First-principles data

Q: What does r2SCAN give for substitutional Sn on the Mo site in amorphous Mo2C (average over sites) (remark: a learned potential made the glass)?
A: The Bader charge of Sn is 0.07 e, the Bader atomic volume of Sn is 17.4 Å^3, the local magnetic moment of Sn is 0 Bohr magnetons and the nearest-neighbor distance of Sn is 2.52 Å.

Task: estimate the PBEsol on r²SCAN+rVV10 geometries result for a free-standing (010) slab of polar orthorhombic (Pca21) ZrO2 with 6 cation layers (ε_biaxial = -3%, bare slab, polar axis ∥ [001]) (remark: not checked against measurements; it may have no barrier to the lower form; only metastable).
Answer: E_surf (mean of both faces, relative to the equally strained crystal) 1.80 J m⁻², energy relative to the unstrained bulk monoclinic (P21/c) phase 586.6 meV per cation and magnitude of the vacuum potential step across the slab 0.03 eV

Q: What does HSE06 give for S on Ge's site next to a vacancy of Ge in diamond-cubic Ge (Fd-3m) (in its lowest form at each charge) (remark: the spin is unsure)?
A: The Ω_rel at q = 0 is -15.4 Å^3, the slope of the defect formation energy versus biaxial strain in the (001) plane (tensile positive) for charge state 0 is 91 meV/%, the strain sensitivity of the defect formation energy under [110] uniaxial tensile stress, signed minimum over orientations (q = 0) is 2 meV/% and the maximum ∂E_form/∂ε over orientations, uniaxial tension along [110] with lateral relaxation, charge state 0 is 87 meV/%.

Task: estimate the r2SCAN result for Ag at the Mo/TaN coincidence phase boundary, (110) plane of Mo against the Ta-terminated (0001) plane of WC-type TaN (substituting on the most compressed Mo site, one solute atom per 1.05 nm², matched at 15:14 surface cells, rotated by 0.4°, TaN strained by 1.4% and -0.7%) (remark: not checked against measurements; an idealized interface, with no sites tried inside the TaN).
Answer: E_seg vs. substitutional solute in bulk Mo (E_seg < 0: segregation favored) 0.23 eV

Q: What does r²SCAN+rVV10 give for a Cu adatom on Ag(110) (remark: this method missed its lab check on metal adatoms)?
A: The energy change on adsorbing an isolated atom on the surface (negative if bound) is -3.366 eV.

Task: estimate the HSE06 result for N on O's site in θ-Al2O3 (C2/m) (on the O site with 3 Al neighbours at a mean 1.83 Å, net spin 1 μB at charge +2 and 0 μB at charge +1, in a metastable form at charge +1).
Answer: (2+/+) double donor level above the valence band 1.66 eV and (2+/+) double donor level below the conduction band 4.92 eV

Q: What does r2SCAN give for a Sc substitutional on Al next to an Y substitutional on Al (Sc(Al)–Y(Al)) in wurtzite AlN (ground-state configuration in each charge state) (remark: its two charges lie on unlike sites or axes; not checked against measurements)?
A: The (0/-) acceptor level above the valence band is 4.74 eV, the pressure coefficient of ε(0/-1) − E_V is 18 meV/GPa and the pressure coefficient of E_C − ε(0/-1) is 24 meV/GPa.

Q: What does LAK on r²SCAN geometries give for Cl_O-doped rutile-type GeO2 (P42/mnm) at 1.04% O-site occupancy (7.5×10^20 cm^-3) (neutral dopants in a periodic supercell, undoped r2SCAN lattice parameters, without SOC) (remark: the same calculation in HSE06 missed its lab check)?
A: The calculated energy gap change due to doping, between the band edges of host character is -0.005 eV.

Q: What does G0W0@ωB97X-D3(BJ)//ωB97X-D3(BJ) give for gaseous Ir(acac)(C2H4) (name: (acetylacetonato)(ethylene)iridium) (remark: not checked against measurements)?
A: The BE of occupied level 19 (levels counted from the highest, degeneracies grouped) is 15.4 eV, the BE of occupied level 20 (levels counted from the highest, degeneracies grouped) is 16.4 eV, the BE of occupied level 21 (levels counted from the highest, degeneracies grouped) is 16.9 eV, the BE of occupied level 22 (levels counted from the highest, degeneracies grouped) is 18.1 eV, the BE of occupied level 23 (levels counted from the highest, degeneracies grouped) is 18.9 eV and the BE of occupied level 24 (levels counted from the highest, degeneracies grouped) is 19.6 eV.

Q: What does PBE0-D3(BJ)/SMD//B3LYP-D4 give for the wet-etch step in which aqueous OH⁻ and N(CH3)4⁺ together break the Si-Ge bond of the SiGe model SiH(GeH3)(OH)-GeH3 (with 3 extra water molecules treated explicitly, 1 mol L⁻¹ preassembled etchant, via an associative pathway) (remark: this method missed its lab check; ωB97M-V's barriers for Ge and SiGe are far above those from measured etch rates)?
A: The Gibbs energy of activation at 25 °C taken as the largest increase from the reactants or any preceding minimum is 65.0 kJ mol⁻¹ and the base-10 logarithm of the per-bond Eyring rate in s⁻¹ at 25 °C and a pre-associated etchant concentration of 1 mol L⁻¹ is 1.4.

Task: estimate the rev-vdW-DF2 result for solid Li4Rb4(OtBu)8 (P21 molecular crystal, primitive cell of 2 formula units) (remark: this method missed its lab check on differences between like compounds; this functional's sublimation energies depend on the pseudopotentials).
Answer: static sublimation energy without vibrational contributions 170.8 kJ mol⁻¹, enthalpy of sublimation at 298 K, estimated as the static sublimation energy minus 2RT 165.9 kJ mol⁻¹, E(unrelaxed isolated molecule) − E(crystal per molecule) 181.5 kJ mol⁻¹ and energy of the gas-phase optimised molecule relative to the isolated molecule in its crystal conformation -10.7 kJ mol⁻¹

Q: What does r²SCAN on r²SCAN+rVV10 geometries give for a surface O atom (bonded to H and Hf, and to Zr of the adsorbate; 0.4 Å above the adsorbate-free surface's top heavy atom) beside reacted Zr(NMe2)4 (turned into C8H26N4Zr (with H2 from the slab, on O)) on hydroxylated monoclinic HfO2(001), with 7.6 bridging OH per nm² (coverage 0.95 per nm²) (remark: other products may be lower)?
A: The Bader effective charge of oxygen in the ground state is -1.35 e and the Bader atomic charge q(O) in the core-hole final state, hole charge counted is -0.85 e.

Q: What does RPBE ΔSCF on r²SCAN+rVV10 geometries give for a Ti atom (bonded to 4 O) of intact adsorbed Ti(OiPr)4 on bare (0001)-oriented ruthenium surface (areal coverage of 0.63 per square nanometer) (remark: its lab check passed, but had no case like this; its calibration, in a metal, may not carry over; less sure for a transition metal in a compound)?
A: The Ti 2p3/2 core-level binding energy (CLBE, Fermi-level reference, aligned to one measured peak) is 455.82 eV.

Task: estimate the rev-vdW-DF2 result for solid Cu4(C6H14PSe2)4 (C6H14PSe2 has SMILES CC(C)P(=[Se])([Se-])C(C)C) (molecular crystal, space group P21/c, Z = 4 in the primitive cell).
Answer: mass density 2.151 g/cm^3 and unit-cell length along the unique axis 17.518 Å

Q: What does rev-vdW-DF2 give for Ir(acac)(CO)2(ads) → Ir(CH3C(O)CC(CH3)O)(CO)2(ads) + H(ads) on Ir(111) at a preadsorbed NH coverage of 3.7 nm⁻² (1.61 nm² cell, acac: acetylacetonate) (remark: this method missed its lab check on clean surfaces' barriers; the layer has a lower arrangement that the search missed; the barrier may be far too high, as the path may not begin at the reactant's lowest pose; the search may have missed a lower arrangement of the layer)?
A: The reaction barrier measured from the adsorbed reactant is 1.05 eV, the apparent activation energy relative to the gas-phase reactant is -1.58 eV and the ΔE_a,app (covered − clean), with gas-phase reference states is 0.39 eV.

Q: What does r2SCAN give for an O atom (bonded to 2 In and 2 Ga; to 1 In and 2 Ga without the defect; 3.25 Å from the defect) at an O vacancy holding one H (charge -1; as H on metal; the missing O was bonded to 2 In and 1 Ga; nearest metals Ga at 1.6 Å, In at 1.9 Å, In at 2.4 Å, In at 3.1 Å and Ga at 3.1 Å) in indium gallium oxide (amorphous, 2 In per 1 Ga) (remark: such values missed their lab check; a learned potential made the glass; metals trap two of the electrons, and in HSE06 such forms are almost never as stable as charge +1)?
A: The ¹⁷O C_Q is 2.22 MHz and the asymmetry parameter of the nuclear quadrupole interaction is 0.44.